DFT results

reaction AlH2(a) → AlH(a) + H(a) on Al-terminated γ-TiAl(110) by harmonic transition-state theory on RPBE//rev-vdW-DF2 (remark: no saddle was found on the path) → log10 of the forward rate constant in s⁻¹ (200 °C) 12.3, log10 of the forward rate constant in s⁻¹ (300 °C) 12.6, log10 of the forward rate constant in s⁻¹ (400 °C) 12.8, log10 of the backward rate constant in s⁻¹ (300 °C, per site at unit coverages) 8.3
amorphous HfO2 surface with an OH density of 6.7 nm⁻², reaction Hf(NMe2)4 → Hf(NMe2)3* + NMe2* (Hf(NMe2)4 = tetrakis(dimethylamido)hafnium), slab cell with a surface area of 1.19 nm² by r2SCAN+rVV10 (remark: one patch of a glass that a learned potential made) → lower bound on the transition state's imaginary frequency 74 cm-1
CH3 on Co/Si-terminated CoSi2(110) by RPBE//rev-vdW-DF2 (remark: the same calculation in rev-vdW-DF2 missed its lab check) → adsorption energy (negative if bound) -1.82 eV, formation energy (against CH4(g) and H2(g)) 0.56 eV
a free-standing (101) film of 8 cation layers cut from monoclinic (P21/c) ZrO2, bare by one-shot HSE06 on r2SCAN+rVV10 orbitals and geometries (remark: not checked against measurements; the k-mesh can miss a band edge) → electron affinity (from the bulk band edge, mean of both faces) 1.62 eV
amorphous phase of InGaZnO4 (3 K/ps quench), O atom (bonded to 1 In and 2 Ga; 3.59 Å from the defect) at interstitial H (charge -1; as a hydroxyl; nearest metals Zn at 2.3 Å, Ga at 2.3 Å, In at 2.5 Å, Ga at 2.8 Å and In at 2.8 Å) by LAK on r2SCAN geometries (remark: such values missed their lab check; a learned potential made the glass; it may ionize in a larger cell; metals trap two of the electrons, and in HSE06 such forms are almost never as stable as charge +1) → quadrupole coupling C_Q of ¹⁷O 5.86 MHz
the reaction SiH3OC(CH3)(CHC(CH3)(O))* → acac* + SiH3* on Si-terminated NiSi2(111), acac: acetylacetonate by optB88-vdW//rev-vdW-DF2 (remark: the same calculation in rev-vdW-DF2 missed its lab check) → energy of the transition state relative to the gas-phase reactant -0.97 eV
adsorbate-free Rh(111), reaction RuCp2 → Ru(C5H5)* + C5H5* (dissociative adsorption), lateral cell area of 0.99 nm² by RPBE//r2SCAN+rVV10 (remark: not checked against measurements; its electronic state is in doubt; r2SCAN+rVV10's magnetism here may be an artefact) → reaction energy (from the separated reactants to the product) -0.14 eV, reaction energy (from the separated reactants to the product, at the best site found) -0.46 eV
Cu2O(100) with bridging OH at an areal density of 5.6/nm², standing in for copper's native oxide, bis(ethylcyclopentadienyl)ruthenium adsorbed on a full inhibitor layer of aniline (bound by aniline + OH* → C6H6N* + H2O; 4.2 per nm²), slab cell with a surface area of 1.43 nm² by r2SCAN+rVV10 (remark: not checked against measurements) → molecular adsorption energy (negative if bound) -0.70 eV
hexagonal MoTe2, interstitial B atom (B_i) by DD-RSH-CAM (remark: a lower state may be missing; a charge may not be stable; this method missed its lab check on levels) → emission width at 300 K (electron capture at charge +1) 0.24 eV
gas-phase negative ion formation via e⁻ + AlH3(OH2) → AlH2(OH2) + H⁻ by CCSD(T)//ωB97X-D3(BJ) (remark: not checked against measurements) → thermochemical threshold energy at 0 K 3.01 eV
diamond cubic Si [Fd-3m], interstitial Cd, net spin 0 μB at charge +2 and 1 μB at charge +1 by HISS (remark: one charge is never the lowest (negative U); such values missed their lab check) → vertical emission energy if radiative (electron capture at charge +2) 0.57 eV, vertical photoionization energy (electron release from charge +1) 0.60 eV, vertical emission energy if radiative (hole capture at charge +1) 0.82 eV, vertical photoionization energy (hole release from charge +2) 0.84 eV
interstitial O in amorphous In-Ga-Zn oxide (In:Ga:Zn = 1:2:1), at a site where it rests at charge 0 as a peroxide ion, with O bonded to Ga at 1.87 Å, Zn at 2.22 Å, and O bonded to Zn at 1.96 Å, In at 2.15 Å by HSE06 hybrid DFT (remark: a learned potential made the glass; not checked against measurements, and a related check on crystals missed; a single hole may be bound too weakly; one site in one model) → transition level below conduction band (0/-1) 0.37 eV, transition level below conduction band (-1/-2) 1.67 eV, transition level above valence band (0/-1) 2.44 eV, transition level above valence band (-1/-2) 1.14 eV
amorphous multicomponent oxide with In, Ga and Zn cations in a mole ratio of 10:1:1, Zn atom (neighbours O at 1.89, 1.93, 1.95 and 2.24 Å; nearest metal In at 2.99 Å), melt-quench model no. 2, without defects by LAK ΔSCF on r2SCAN geometries (remark: not checked against measurements; a learned potential made the glass) → core-level Zn 2p binding-energy shift (relative to its element's mean in the defect-free film) 0.06 eV
MoFCl⁺ + Cl + 2e⁻ channel in electron ionization of gaseous MoFCl2 by ωB97M-V//ωB97X-D3(BJ) (remark: not checked against measurements) → thermochemical threshold energy at 0 K 12.80 eV
amorphous multicomponent oxide with In, Ga and Zn cations in a mole ratio of 2:3:1, O atom (bonded to 1 In and 2 Ga at 1.86 to 2.21 Å), melt-quench model no. 2, without defects by r2SCAN meta-GGA (remark: such values missed their lab check; a learned potential made the glass) → quadrupole coupling C_Q of ¹⁷O 4.89 MHz, field-gradient asymmetry η 0.27
P42/nmc tetragonal Hf0.5Zr0.5O2, Ba on 3.12% of cation sites, compensating O vacancies on 1.56% of O sites, εxx = εyy = 0% referred to the polar phase's (111) plane, this phase's own lowest-energy orientation, one SQS realization, Zr16Hf15BaO63 by r2SCAN+rVV10 (remark: the tetragonal cell is distorted, and is tetragonal only on average) → density 8.116 g/cm³, effective polar phonon frequency 239 cm-1
surface decomposition of SiClCH3* to SiCH3* + Cl* on the Si termination of TaSi2(10-12) by rev-vdW-DF2 (remark: this method missed its lab check) → activation barrier from the adsorbed reactant 0.30 eV
polar Pca2_1 Hf0.5Zr0.5O2(001) slab between the (110) faces of two molybdenum electrodes shorted together, 8 cation planes thick, ordered alloy, bcc Mo strained to fit the film, abrupt single-domain model, polarization counted from cubic fluorite, with 1/2 H added for each outermost cation at its top interface, polarized toward the top interface, planes counted from the interface that the polarization points away from by r2SCAN+rVV10 (remark: not checked against measurements) → mean cation Bader charge in cation plane 7 2.66 e, mean cation Bader charge in cation plane 8 2.36 e
non-crystalline Ga-Zn oxide of metal composition Ga:Zn = 1:5, Zn atom (neighbours O at 1.89, 1.97 and 2.04 Å; nearest metal Ga at 2.61 Å; 2.54 Å from the defect) at an O vacancy holding one H (charge 0; as H on metal; the missing O was bonded to 2 Ga and 1 Zn; nearest metals Ga at 1.9 Å, Ga at 2.0 Å, Ga at 2.5 Å, Zn at 2.5 Å and Zn at 3.1 Å) by HSE06 on r2SCAN geometries (remark: not checked against measurements; a learned potential made the glass; the isotropic part lacks core polarization; this form is never the stable one in HSE06) → isotropic ⁶⁷Zn hyperfine coupling 112 MHz, principal ⁶⁷Zn hyperfine value (smallest in size) 100 MHz, principal ⁶⁷Zn hyperfine value (middle in size) 111 MHz, principal ⁶⁷Zn hyperfine value (largest in size) 125 MHz
the gas-phase dissociation AlBr3(SMe2)⁺ → AlBr3⁺ + Me2S by ωB97M-V//ωB97X-D3(BJ) (remark: not checked against measurements) → dissociation energy at 0 K 2.29 eV
SiFI on Co/Si-terminated CoSi(100) by rev-vdW-DF2 (remark: this method missed its lab check) → formation energy (against HF(g), SiH4(g), HI(g) and H2(g)) -3.35 eV
the gas-phase ion-pair formation e⁻ + GaCl3(NH3) → GaCl2(NH3)⁺ + Cl⁻ + e⁻ by B2GP-PLYP-D3(BJ)//ωB97X-D3(BJ) (remark: not checked against measurements) → thermochemical threshold energy at 0 K 7.59 eV
amorphous In-Ga-Zn oxide (In:Ga:Zn = 1:1:2), O atom (bonded to 1 Ga and 3 Zn at 1.83 to 2.27 Å), defect-free, quenched sample 4 by LAK on r2SCAN geometries (remark: such values missed their lab check; a learned potential made the glass) → quadrupole coupling C_Q of ¹⁷O -2.34 MHz
elementary step SiH3Cl* → SiH3* + Cl* on NiSi(111) (Ni/Si termination, Si precoverage 2.6 nm⁻²), lateral cell area: 1.16 nm² by rev-vdW-DF2 (remark: not checked against measurements) → reaction energy (each species adsorbed separately) -0.77 eV